First-principles data

With LAK on r2SCAN geometries, we obtain for a Ga atom (bonded to 4 O at 1.81 to 1.91 Å) (the lower in coupling of 2 such) in a-In–Ga–Zn–O with cation ratio In:Ga:Zn = 2:2:1 (pristine, quenched model 8) (remark: such values missed their lab check; a learned potential made the glass) a ⁷¹Ga quadrupolar coupling constant C_Q of -22.9 MHz.
Calculations on a Ga atom (bonded to 4 O; to 5 O without the defect; 2.22 Å from the defect) at an O vacancy holding two H (charge +2; as one H on metal and a hydroxyl; the missing O was bonded to 3 Ga; nearest metals Ga at 1.8 Å, Ga at 1.9 Å, Ga at 2.2 Å, Ga at 3.4 Å and Ga at 3.7 Å) in amorphous Ga-Zn oxide (Ga:Zn = 5:1) with HSE06 on r2SCAN geometries (remark: such values missed their lab check; a learned potential made the glass) yield a ⁷¹Ga quadrupolar coupling constant C_Q of 24.0 MHz.